DFT results

With r2SCAN, we obtain for Ruddlesden-Popper Sr3Fe2O6 (I4/mmm) an E_f of -2.52 eV atom⁻¹. Experiment gives Sr3Fe2O6 (I4/mmm) a formation enthalpy of -684.6 kcal/mol (298 K). Calculations on ZnPdZr₆ (I4/mmm) with r2SCAN yield an E_f of -0.24 eV atom⁻¹. With HSE06, we obtain for orthorhombic ZnCu₂SiSe₄ an E_f of -0.55 eV atom⁻¹. Calculations on MgHg4Te5 (I-4m2) with r2SCAN+rVV10 yield an E_f of -0.33 eV atom⁻¹. With r2SCAN, we obtain for Th2AlC2 (I4/mmm) an E_f of -0.47 eV atom⁻¹. Calculations on MgB₂O₄ (C2/c) with r2SCAN+rVV10 yield an E_f of -2.78 eV atom⁻¹. With r2SCAN, we obtain for Ta₂La₂SrN₆ (I4/mmm) an E_f of -1.53 eV atom⁻¹. Calculations on Al₂Co₃Fe (P3̄m1) with r2SCAN yield an E_f of -0.41 eV atom⁻¹. With r2SCAN, we obtain for Li₂SiS₃ (Cmc2₁) an E_f of -1.21 eV atom⁻¹. Calculations on Ir₇Dy₃B₂ (R3̄m) with r2SCAN yield an E_f of -0.83 eV atom⁻¹. With r2SCAN, we obtain for Cu₃RhCa₂ (R3̄m) an E_f of -0.26 eV atom⁻¹. With r2SCAN, we obtain for Cs₂TeO₄ (Pnma) an E_f of -1.53 eV atom⁻¹. With r2SCAN, we obtain for Be₅Pd (F4̄3m) an E_f of -0.32 eV atom⁻¹. With r2SCAN, we obtain for CaB2C6 (P6/mmm) an E_f of -0.22 eV atom⁻¹. Calculations on Ba2CdS3 (Pnma) with r2SCAN+rVV10 yield an E_f of -1.94 eV atom⁻¹. Calculations on In2S3 (Cc) with HSE06 yield an E_f of -0.66 eV atom⁻¹. As measured, In2S3 (I41/amd) has a formation enthalpy of -82.8 kcal/mol (Knudsen mass spectrometry). Calculations on Zr₃GeO₈ (I4̄2m) with r2SCAN yield an E_f of -3.27 eV atom⁻¹. Calculations on NaCaVO4 (Cmcm) with r2SCAN yield an E_f of -2.84 eV atom⁻¹. Calculations on Sr2(NO3)(OH)3 (P-62m) with r2SCAN+rVV10 yield an E_f of -1.75 eV atom⁻¹. Calculations on Fe₂B₇ (Pbam) with r2SCAN yield an E_f of -0.10 eV atom⁻¹. Calculations on Mg₂K₃Cl₇ (I4/mmm) with r2SCAN yield an E_f of -2.22 eV atom⁻¹. Calculations on ThAsTe (P4/nmm) with r2SCAN+rVV10 yield an E_f of -1.37 eV atom⁻¹. With r2SCAN, we obtain for ZrGaNaO₄ (Pmc2₁) an E_f of -2.69 eV atom⁻¹. Calculations on Al₃Mn₂Si₂ (Cm) with r2SCAN yield an E_f of -0.14 eV atom⁻¹.